We ran DFT (r2SCAN) on fluorine at an interstitial site (F_i) in orthorhombic NiIr2 (Immm) and found that its binding energy of a single interstitial F atom is -1.97 eV, its volume occupied by a single inserted F atom is 13.4 Å³ and its difference in total cell magnetic moment (with minus without one interstitial F atom) is 2.67 μ_B.
When fluorine at an interstitial site (F_i) in orthorhombic Ni3Si2 (Cmcm) is calculated with DFT (r2SCAN) (remark: with the framework broken), the binding energy of a single interstitial F atom is 0.67 eV.
When fluorine at an interstitial site (F_i) in trigonal SrGe4O9 (P321) is calculated with DFT (r2SCAN) (remark: with the framework broken), the binding energy of a single interstitial F atom is 0.42 eV.
We ran DFT (r2SCAN) on fluorine at an interstitial site (F_i) in orthorhombic Ti3SiN (Cmcm) and found that its binding energy of a single interstitial F atom is 2.46 eV, its volume occupied by a single inserted F atom is 7.7 Å³ and its difference in total cell magnetic moment (with minus without one interstitial F atom) is 0.00 μ_B.
When fluorine at an interstitial site (F_i) in rhombohedral MnFe6Co (R-3m) is calculated with DFT (r2SCAN) (remark: with a doubt in its output), the binding energy of a single interstitial F atom is 0.36 eV.
We ran DFT (r2SCAN) on fluorine at an interstitial site (F_i) in tetragonal ScTi2Al5 (I4/mmm) and found that its binding energy of a single interstitial F atom is 2.15 eV, its volume occupied by a single inserted F atom is 11.8 Å³ and its difference in total cell magnetic moment (with minus without one interstitial F atom) is 0.60 μ_B.
When fluorine at an interstitial site (F_i) in orthorhombic Ti3Nb2B6 (Cmmm) is calculated with DFT (PBEsol), the binding energy of a single interstitial F atom is 0.18 eV, the volume occupied by a single inserted F atom is 9.3 Å³ and the difference in total cell magnetic moment (with minus without one interstitial F atom) is 0.00 μ_B.
When fluorine at an interstitial site (F_i) in orthorhombic Sc5As4Te (Immm) is calculated with DFT (r2SCAN), the binding energy of a single interstitial F atom is 2.40 eV, the volume occupied by a single inserted F atom is 11.9 Å³ and the difference in total cell magnetic moment (with minus without one interstitial F atom) is 0.00 μ_B.
We ran DFT (r2SCAN) on interstitial F in Hf4Co2Cd5 (P2/m) and found that its binding energy of a single interstitial F atom is 3.58 eV, its volume occupied by a single inserted F atom is 12.0 Å³ and its difference in total cell magnetic moment (with minus without one interstitial F atom) is 0.00 μ_B.
When fluorine at an interstitial site (F_i) in tetragonal YRh4Ge6 (I-42m) is calculated with DFT (r2SCAN), the binding energy of a single interstitial F atom is 2.25 eV, the volume occupied by a single inserted F atom is 7.7 Å³ and the difference in total cell magnetic moment (with minus without one interstitial F atom) is 0.00 μ_B.
When fluorine at an interstitial site (F_i) in hexagonal Zr2GeN (P63/mmc) is calculated with DFT (r2SCAN), the binding energy of a single interstitial F atom is 2.63 eV, the volume occupied by a single inserted F atom is 9.9 Å³ and the difference in total cell magnetic moment (with minus without one interstitial F atom) is 0.00 μ_B.
We ran DFT (r2SCAN) on interstitial F in Pt2Ge5 (C2/c) (remark: with the framework broken) and found that its binding energy of a single interstitial F atom is 1.88 eV.
When fluorine at an interstitial site (F_i) in monoclinic Ni4B3 is calculated with DFT (r2SCAN), the binding energy of a single interstitial F atom is -0.71 eV, the volume occupied by a single inserted F atom is 10.9 Å³ and the difference in total cell magnetic moment (with minus without one interstitial F atom) is 0.00 μ_B.
We ran DFT (PBEsol) on fluorine at an interstitial site (F_i) in rhombohedral Ti2CN (R-3m) and found that its binding energy of a single interstitial F atom is -2.20 eV, its volume occupied by a single inserted F atom is 12.2 Å³ and its difference in total cell magnetic moment (with minus without one interstitial F atom) is 0.00 μ_B.
When interstitial F in Ti2InN (P63/mmc) is calculated with DFT (r2SCAN) (remark: with a doubt in its output), the binding energy of a single interstitial F atom is 2.19 eV.
When fluorine at an interstitial site (F_i) in orthorhombic Sc3TiN4 (Cmmm) is calculated with DFT (r2SCAN), the binding energy of a single interstitial F atom is 0.43 eV, the volume occupied by a single inserted F atom is 12.6 Å³ and the difference in total cell magnetic moment (with minus without one interstitial F atom) is 0.00 μ_B.
When fluorine at an interstitial site (F_i) in tetragonal La8Ge5Bi (I-4) is calculated with DFT (r2SCAN), the binding energy of a single interstitial F atom is 4.91 eV, the volume occupied by a single inserted F atom is 15.2 Å³ and the difference in total cell magnetic moment (with minus without one interstitial F atom) is 1.13 μ_B.
When interstitial F in Cu3Ag (P4/nmm) is calculated with DFT (r2SCAN) (remark: for that concentration alone, with the framework broken), the binding energy of a single interstitial F atom is 1.18 eV.
We ran DFT (r2SCAN) on fluorine at an interstitial site (F_i) in trigonal ZnHfN2 (P3m1) (remark: may include the filling of a band) and found that its binding energy of a single interstitial F atom is 0.82 eV.
We ran DFT (r2SCAN) on fluorine at an interstitial site (F_i) in α-strontium pyrovanadate and found that its binding energy of a single interstitial F atom is 0.80 eV, its volume occupied by a single inserted F atom is 12.1 Å³ and its difference in total cell magnetic moment (with minus without one interstitial F atom) is 1 μ_B.
We ran DFT (LDA) on fluorine at an interstitial site (F_i) in monoclinic ScHf5N4 (C2/m) and found that its binding energy of a single interstitial F atom is 3.31 eV, its volume occupied by a single inserted F atom is 2.5 Å³ and its difference in total cell magnetic moment (with minus without one interstitial F atom) is 0.00 μ_B.
We ran DFT (r2SCAN) on fluorine at an interstitial site (F_i) in monoclinic Hf8C2O (C2/m) and found that its binding energy of a single interstitial F atom is 3.91 eV, its volume occupied by a single inserted F atom is 4.2 Å³ and its difference in total cell magnetic moment (with minus without one interstitial F atom) is 0.00 μ_B.
When fluorine at an interstitial site (F_i) in tetragonal Mo3Si4 (I4/mmm) is calculated with DFT (r2SCAN), the binding energy of a single interstitial F atom is -1.22 eV, the volume occupied by a single inserted F atom is 15.3 Å³ and the difference in total cell magnetic moment (with minus without one interstitial F atom) is 0.00 μ_B.
When fluorine at an interstitial site (F_i) in orthorhombic MgCd2Se2S (Cmc21) is calculated with r2SCAN+rVV10 (remark: may include the filling of a band), the binding energy of a single interstitial F atom is 1.94 eV.